Computed values

Compound  Space group  Theory  Result
Ba$_{2}$LaMoO$_{6}$ (barium lanthanum molybdenum oxide)  No. 14  r²SCAN+U  electrons per atom (filled shells, Ba 5p) 5.9; band centre from the valence band top (filled shells, Ba 5p) -12.45 eV; electrons per atom (filled shells, La 5d) 1.3; band centre from the valence band top (filled shells, La 5d) -3.70 eV; electrons per atom (filled shells, La 4f) 0.3; band centre from the valence band top (filled shells, La 4f) -2.77 eV
MnO$_{16}$P$_{4}$Sn$_{3}$  No. 6  r²SCAN+U  field gradient Vzz (Mn) -4.69 ×10²¹ V/m²; field gradient's asymmetry (Mn) 0.78; quadrupole coupling size (Mn) 37.4 MHz; highest NQR line (Mn) 10.3 MHz
Cs$_{2}$KGdI$_{6}$ (cesium potassium gadolinium iodide)  No. 225  r²SCAN+rVV10  calculated band gap 2.80 eV
SrMg2CrH8  P-3m1  r²SCAN  permittivity at 633 nm (ε1) 3.8; permittivity at 633 nm (ε2) 0.03
UTl5Te5  P-1  r²SCAN+rVV10  electrons per atom (filled shells, Tl 6s) 1.9; band centre from the valence band top (filled shells, Tl 6s) -4.98 eV; electrons per atom (filled shells, Tl 6p) 1.1; electrons per atom (filled shells, U 6d) 2.6; electrons per atom (filled shells, U 5f) 2.9; band centre from the valence band top (filled shells, U 5f) -0.92 eV
CaBiO3  R3  r²SCAN  distance to the next valence band 1.36 eV
PtSbS  P213  r²SCAN  absorption of a small sphere in water (400 to 700 nm) 12 μm²/μm³; absorption of a small sphere in water (700 to 1350 nm) 9.4 μm²/μm³
Sc$_{2}$Ni$_{3}$PtSi$_{4}$ (scandium nickel platinum silicide)  No. 115  r²SCAN  plasma frequency 3.96 eV; rms Fermi velocity 4.87 ×10⁵ m/s; resistivity times mean free path 16.8 ×10⁻¹⁶ Ω m²; lowest plasma frequency 3.82 eV; highest plasma frequency 4.03 eV; resistivity times mean free path along best axis 15.5 ×10⁻¹⁶ Ω m²
V-W-Cr compound V$_{2}$WCr$_{3}$  No. 65  r²SCAN  magnetisation 0.20 T; spin polarisation at Fermi level -55 %
NaVO$_{2}$(IO$_{3}$)$_{2}$·H$_{2}$O  No. 4  r²SCAN+rVV10  elastic constant (C44) 32.5 GPa; elastic constant (C55) 24.1 GPa; elastic constant (C66) 26.8 GPa; elastic constant (C15) 2.0 GPa; elastic constant (C25) -1.8 GPa; elastic constant (C35) -17.0 GPa
C$_{4}$H$_{16}$N$_{2}$O$_{8}$S$_{2}$Zn  No. 12  r²SCAN+rVV10 shifted to the HSE06 gap  refractive index at long wavelengths 1.54; electronic permittivity 2.36; refractive index at 589 nm 1.55; birefringence at long wavelengths 0.014; birefringence at 589 nm 0.014; Abbe number 81
Y-Ni-Zn compound Y$_{2}$NiZn$_{16}$  No. 160  r²SCAN  electrons per atom (filled shells, Y 4d) 3.0; band centre from the Fermi level (filled shells, Y 4d) -2.05 eV; electrons per atom (filled shells, Ni 3d) 9.1; band centre from the Fermi level (filled shells, Ni 3d) -1.47 eV; electrons per atom (filled shells, Zn 3d) 10; band centre from the Fermi level (filled shells, Zn 3d) -7.69 eV